Compound	Space group	Functional	Remark	Result
tetragonal CaScMo2O8	I-4	r²SCAN+U	-	V/N 12 Å³ per atom
tetragonal CaHfTaIr2	I-4m2	r2SCAN	-	450 nm reflectance 36 %; 550 nm reflectance 41 %; 633 nm reflectance 46 %; 650 nm reflectance 46 %
monoclinic Ac2O(CN2)2	C2/c	r2SCAN	-	Bader partial charge averaged over Ac sites 2.29 e; Bader partial charge averaged over C sites 1.66 e; Bader partial charge averaged over O sites -1.45 e; Bader partial charge averaged over N sites -1.62 e
orthorhombic YVO3	Imma	r²SCAN+U	-	hole effective mass along [100] 5.0 m_0; mh* along c 5.5 m_0; hole effective mass along the b axis 22 m_0
Sc5Co4Ir	P4/mmm	r2SCAN	metallic, and in good metals electrons carry most of the heat	ratio of bulk to shear moduli (K/G) 1.60; longitudinal sound velocity 5.49 km/s; transverse wave speed cT 3.21 km/s; mean sound velocity vm 3.56 km/s; characteristic Debye temperature Θ 423 K; amorphous limit of the lattice thermal conductivity 1.1 W/m·K
tetragonal Cs2RbTl2Br7	I4/mmm	r²SCAN+rVV10	-	Re εr at 633 nm wavelength 3.5; imaginary part of the dielectric function at 633 nm 0.60
tetragonal Sc3P2Se	I4/mmm	r2SCAN	-	Bader partial charge averaged over Sc sites 1.69 e; Bader partial charge averaged over P sites -1.82 e; Bader partial charge averaged over Se sites -1.43 e
trigonal RbPmMo2O8	P-3m1	r2SCAN	4f levels left out	calculated minimum direct band gap 4.54 eV
W2RhPt2	C2/m	r2SCAN	-	total DOS at the Fermi energy calculated with SOC 0.71 per eV per atom; binding energy per atom relative to free atoms (SOC included) 6.32 eV per atom
LaAgAuSi2	I-4m2	r2SCAN	-	shear modulus μ 59.4 GPa; modulus of elasticity in tension 151 GPa; ν 0.27; D_calc 8.47 g/cc; bulk modulus 108 GPa; A^U 0.28
hexagonal ScCoSb	P-62m	r2SCAN	-	Bader partial charge averaged over Sc sites 1.51 e; Bader partial charge averaged over Co sites -0.31 e; Bader partial charge averaged over Sb sites -1.19 e
C10H14N3NaO5S	P-1	r²SCAN+rVV10	-	hole mass along an axis tilted 19° from [11−1] 6.9 m_0
tetragonal Rh5SnP	P4/mmm	r2SCAN	-	optical absorption per unit volume of a small spherical particle in water between 400 and 700 nm 13 μm²/μm³; optical absorption per unit volume of a small spherical particle in water between 700 and 1350 nm 5.0 μm²/μm³
monoclinic Tl2BrF3	C2/m	r²SCAN+rVV10	-	occupation n_2p per F atom 5.6; barycentre of the filled part of the F 2p band referenced to the valence band edge Ev -2.94 eV
hexagonal VNi6Cu2	P-62m	r2SCAN	-	Re εr at 633 nm wavelength -7.1; imaginary part of the dielectric function at 633 nm 29
trigonal AgIrTeO6	P-31c	r2SCAN	-	modulus of the oxygen nuclear quadrupole coupling e²Qq/h 6.61 MHz; O NQR frequency ν_NQR (highest line) 1.86 MHz